First-principles data

| Formula | Symmetry | Case | Functional | Heat of formation [eV atom⁻¹] |
|---|---|---|---|---|
| ZrAlScO5 | No. 2 | non-spin-polarized | r²SCAN+U | -3.70 |